Calculated properties

transition-state theory on HSE06-D3(BJ)//r²SCAN+rVV10 gives the etch step (*O)SiF3 + SF4(g) → *OSF3 + SiF4(g) (SF4 breaking the last Si-O back bond; once the site has reacted with 2 HF) on SiO₂(101) surface in the α-cristobalite phase with a silanol number of 4.9 OH/nm² (single silanols) (1.63 nm² supercell) (remark: r2SCAN+rVV10 missed its lab check on barriers) a log₁₀ of the barrier-crossing rate (s⁻¹ per free site) from the gas phase at 25 °C and 1 Torr of -14.0, a log₁₀ of the barrier-crossing rate (s⁻¹ per free site) from the gas phase at 250 °C and 1 Torr of -8.6, a log₁₀ of the barrier-crossing rate (s⁻¹ per free site) from the gas phase at 600 °C and 1 Torr of -5.5, a decadic logarithm of the barrier-crossing rate constant in s⁻¹ from the adsorbed state at 25 °C of -9.8, a decadic logarithm of the barrier-crossing rate constant in s⁻¹ from the adsorbed state at 250 °C of -1.3 and a decadic logarithm of the barrier-crossing rate constant in s⁻¹ from the adsorbed state at 600 °C of 3.2.
transition-state theory on HSE06-D3(BJ)//r²SCAN+rVV10 predicts that the etch step H2O2(g) → H2O (near the surface, with no covalent bond to it) + O (on its neighbour Si and the site's own Si), with the surface's Si-Si (the named bond) parted (the first reaction of H2O2 near the Si-Si back bond of (*Si)3SiF) on Si(111) covered by 1 ML H (one per top Si atom) (surface unit cell of 1.15 nm²) (remark: r2SCAN+rVV10 missed its lab check on barriers; another bond may react more easily) has a log10 r (r in s⁻¹ per free site) from the gas phase at 1 Torr, 25 °C of -11.6, a log10 r (r in s⁻¹ per free site) from the gas phase at 1 Torr, 250 °C of -5.9, a log10 r (r in s⁻¹ per free site) from the gas phase at 1 Torr, 600 °C of -2.6, a common logarithm of the elementary-step rate constant in s⁻¹ at 25 °C, referenced to the adsorbed state of -4.5 and a common logarithm of the elementary-step rate constant in s⁻¹ at 250 °C, referenced to the adsorbed state of 2.4.